Calculated properties

Within transition-state theory on HSE06-D3(BJ)//r2SCAN+rVV10, the reaction O-SiH(NMe2)2* + NH3 → O-Si(NH2)(NMe2)2* + H2 (co-reactant's ligand exchange; following O-H* + SiH(NMe2)3 → O-SiH(NMe2)2* + HNMe2; the grafted Si is bonded to one O of the surface) on (101)-oriented alpha-cristobalite SiO₂ with a silanol number of 4.9 OH/nm2 (all single silanols) (1.63 nm² surface cell) (remark: r2SCAN+rVV10 missed its lab check on barriers; a higher saddle may lie on the way) is found to have a log10 of the rate constant of crossing the barrier in s⁻¹ (from the adsorbed state, 300 °C) of -2.8 and a log10 of the rate constant of crossing the barrier in s⁻¹ (from the adsorbed state, 400 °C) of -0.7.
The etch step (*N)2(*NH)SiH + HF(g) + NH3(g) → (*N)(*NH)SiHF + *NH + NH3(g) (HF breaking the Si-N back bond (to *N), with NH3 as the proton's relay) on β-Si₃N₄(0001) surface with 6.0 Si-H and 6.0 NH groups per nm² (1.50 nm² supercell) was studied in transition-state theory on HSE06-D3(BJ)//r2SCAN+rVV10 with a ωB97M-V cluster correction (remark: r2SCAN+rVV10 missed its lab check on barriers), where its log10 of the rate constant of crossing the barrier in s⁻¹ (from the adsorbed state, 25 °C) equals -8.3, its log10 of the rate constant of crossing the barrier in s⁻¹ (from the adsorbed state, 250 °C) equals -0.1 and its log10 of the rate constant of crossing the barrier in s⁻¹ (from the adsorbed state, 600 °C) equals 4.2.
The etch step (*Ge)(*GeH)2GeH + HF(g) + H2O(g) → (*GeH)2GeHF + *GeH + H2O(g) (HF breaking the Ge-Ge back bond, with H2O as the proton's relay) on Ge(110) with a monolayer of H (one on each outermost Ge atom) (1.36 nm² supercell) was studied in transition-state theory on HSE06-D3(BJ)//r2SCAN+rVV10 (remark: r2SCAN+rVV10 missed its lab check on barriers; this method's largest rise lies between other states), where its log10 of the rate constant of crossing the barrier in s⁻¹ (from the adsorbed state, 25 °C) equals -19.6, its log10 of the rate constant of crossing the barrier in s⁻¹ (from the adsorbed state, 250 °C) equals -6.9 and its log10 of the rate constant of crossing the barrier in s⁻¹ (from the adsorbed state, 600 °C) equals -0.4.
Within transition-state theory on r2SCAN+rVV10, the reaction Si-H* + InCp → Si-In* + CpH (ligand exchange on a hydrogen-ended surface) on Si(100)-(2×1):H (one H per dimer atom) (1.18 nm² surface cell) (remark: not checked against measurements) is found to have a log10 of the rate constant of crossing the barrier in s⁻¹ (from the adsorbed state, 300 °C) of 2.6 and a log10 of the rate constant of crossing the barrier in s⁻¹ (from the adsorbed state, 400 °C) of 4.1.